First-principles data

r2SCAN ΔSCF on HSE06 geometries predicts that a Ga atom (bonded to 4 As at 2.45 Å; 2.1 Å into the GaAs from the interface) in a stack of Al0.25Ga0.75As grown pseudomorphically on GaAs(001) (remark: atoms' shifts narrowly missed their lab check; one small model of the interface; the alloy is an ordered stand-in) has a core-level Ga 2p binding-energy shift (relative to the mean line inside the GaAs) of 0.00 eV.
r2SCAN ΔSCF on HSE06 geometries predicts that a Ga atom (bonded to 3 O at 1.88 to 1.94 Å and 1 N at 1.90 Å; bonded to the added N; at the interface) at an O vacancy with 2 N in place of 2 O beside it (charge 0; 1.1 Å into the amorphous InGaZn4O7 from the interface) in a stack of amorphous InGaZn4O7 capped with amorphous HfO2 (remark: atoms' shifts narrowly missed their lab check; one small model of the interface; includes a wider rearrangement of the stack) has a core-level Ga 2p binding-energy shift (relative to the mean line inside the amorphous InGaZn4O7 without the defect) of -0.60 eV.
r2SCAN ΔSCF predicts that the P(N)–Ga(i) complex in wurtzite GaN (charge +1, atom: Ga with 2 N at 1.90 to 2.18 Å, 4 Ga at 2.24 to 2.62 Å and 1 P at 2.32 Å, part of the defect) (remark: such values missed their lab check, which had only other elements) has a core-level Ga 2p binding-energy shift (relative to the perfect crystal) of 0.43 eV, an initial-state part of the Ga 2p shift (relative to the perfect crystal) of 1.07 eV and a final-state (screening) part of the Ga 2p shift (relative to the perfect crystal) of -0.64 eV.
PBEsol ΔSCF on r2SCAN geometries predicts that the Zr(Ga) defect in monoclinic Ga2O3 (charge +1, on the Ga site with 6 O at 1.94 to 2.07 Å, atom: Ga with 4 O at 1.82 to 1.86 Å, 3.3 Å from the defect) (remark: such values missed their lab check, which had only other elements) has a core-level Ga 2p binding-energy shift (relative to the same site in the perfect crystal) of 0.47 eV and a core-level Ga 2p binding-energy shift (relative to the mean over Ga's sites in the perfect crystal) of 0.54 eV.
r2SCAN ΔSCF gives a Ga atom (neighbours O at 1.82, 1.83, 1.85 and 1.96 Å; nearest metal Zn at 2.89 Å; 2.39 Å from the defect) at interstitial H (charge +1; as a hydroxyl; nearest metals Ga at 2.4 Å, Ga at 2.4 Å, In at 2.9 Å, In at 3.1 Å and Ga at 3.1 Å) in amorphous mixed oxide of indium, gallium and zinc in the atomic proportions 2:2:1 (remark: not checked against measurements; a learned potential made the glass; without the cell's charged background, about 0.2 eV higher per unit of positive charge) a core-level Ga 2p binding-energy shift (relative to its element's mean in the defect-free film) of 0.10 eV.
LAK ΔSCF on r2SCAN geometries gives the nearest metal to an H on metal at interstitial H (charge -1) in amorphous indium-gallium oxide (1:5 In:Ga) (remark: not checked against measurements; a learned potential made the glass; without the cell's charged background, about 0.2 eV higher per unit of positive charge; some sites include a lasting rearrangement of the glass; most sites probably have a lower form) a core-level Ga 2p binding-energy shift (relative to its element's mean in the defect-free film, mean over 8 sites where that is Ga) of -0.50 eV, a core-level Ga 2p binding-energy shift (relative to its element's mean in the defect-free film, lowest of 8 sites where that is Ga) of -0.65 eV and a core-level Ga 2p binding-energy shift (relative to its element's mean in the defect-free film, highest of 8 sites where that is Ga) of -0.28 eV.
LAK ΔSCF on r2SCAN geometries predicts that a Ga atom (with a share of the trapped electrons; neighbours O at 1.86, 1.90 and 1.94 Å; nearest metal Ga at 2.46 Å; 5.19 Å from the defect) at an O vacancy holding one H (charge -1; as H on metal; the missing O was bonded to 2 In and 2 Zn; nearest metals In at 2.0 Å, Zn at 2.0 Å, In at 2.5 Å, Zn at 2.8 Å and Ga at 3.6 Å) in amorphous InGaZnO4 (remark: not checked against measurements; a learned potential made the glass; it may ionize in a larger cell; metals trap two of the electrons, and in HSE06 such forms are almost never as stable as charge +1; without the cell's charged background, about 0.2 eV higher per unit of positive charge) has a core-level Ga 2p binding-energy shift (relative to its element's mean in the defect-free film) of -0.85 eV.
r2SCAN ΔSCF predicts that the F(As) defect in zinc-blende GaAs (charge 0, atom: Ga with 4 As at 2.43 to 2.47 Å, 4.8 Å from the defect) (remark: such values missed their lab check, which had only other elements; one k-point can split like atoms by about 0.3 eV) has a core-level Ga 2p binding-energy shift (relative to the perfect crystal) of -0.14 eV, an initial-state part of the Ga 2p shift (relative to the perfect crystal) of -0.13 eV and a final-state (screening) part of the Ga 2p shift (relative to the perfect crystal) of -0.01 eV.
r2SCAN ΔSCF gives a Ga atom (with a share of the trapped electrons; neighbours O at 1.89, 1.91 and 1.94 Å; nearest metal Zn at 2.93 Å; 2.48 Å from the defect) at interstitial H (charge -1; as a hydroxyl; nearest metals Ga at 2.5 Å, In at 2.5 Å, In at 2.6 Å, In at 2.7 Å and Zn at 2.8 Å) in amorphous mixed oxide of indium, gallium and zinc in the atomic proportions 1:1:4 (remark: not checked against measurements; a learned potential made the glass; it may ionize in a larger cell; metals trap two of the electrons, and in HSE06 such forms are almost never as stable as charge +1; includes a lasting rearrangement of the glass; without the cell's charged background, about 0.2 eV higher per unit of positive charge) a core-level Ga 2p binding-energy shift (relative to its element's mean in the defect-free film) of -1.20 eV.
r2SCAN ΔSCF gives a Ga atom (with a share of the trapped electrons; neighbours O at 1.87, 1.91 and 1.97 Å; nearest metal Ga at 2.54 Å; 3.46 Å from the defect) at interstitial H (charge -1; as a hydroxyl; nearest metals Ga at 2.4 Å, In at 2.7 Å, In at 2.8 Å, Ga at 3.1 Å and Zn at 3.4 Å) in amorphous In-Ga-Zn oxide (In:Ga:Zn = 1:3:2) (remark: not checked against measurements; a learned potential made the glass; metals trap two of the electrons, and in HSE06 such forms are almost never as stable as charge +1; without the cell's charged background, about 0.2 eV higher per unit of positive charge) a core-level Ga 2p binding-energy shift (relative to its element's mean in the defect-free film) of -0.16 eV.
r2SCAN ΔSCF predicts that a Ga atom (neighbours O at 1.83, 1.87 and 1.88 Å; H at 1.59 Å; nearest metal In at 2.87 Å; 1.59 Å from the defect) at an O vacancy holding one H (charge +1; as H on metal; the missing O was bonded to 1 In and 2 Ga; nearest metals Ga at 1.9 Å, Ga at 2.0 Å, In at 2.3 Å, In at 3.3 Å and Ga at 3.5 Å) in amorphous indium-gallium oxide (1:2 In:Ga) (remark: not checked against measurements; a learned potential made the glass; without the cell's charged background, about 0.2 eV higher per unit of positive charge) has a core-level Ga 2p binding-energy shift (relative to its element's mean in the defect-free film) of 0.01 eV.
LAK ΔSCF on r2SCAN geometries predicts that a Ga atom (with a share of the trapped electrons; neighbours O at 1.84, 1.86 and 1.91 Å; nearest metal Zn at 2.57 Å; 1.65 Å from the defect) at an O vacancy (charge 0; the missing O was bonded to 2 Ga and 1 Zn; nearest metals Zn at 1.6 Å, Ga at 1.6 Å, Ga at 1.6 Å, Ga at 3.1 Å and Ga at 3.3 Å) in amorphous mixed oxide of indium, gallium and zinc in the atomic proportions 1:2:1 (remark: not checked against measurements; a learned potential made the glass) has a core-level Ga 2p binding-energy shift (relative to its element's mean in the defect-free film) of -0.08 eV.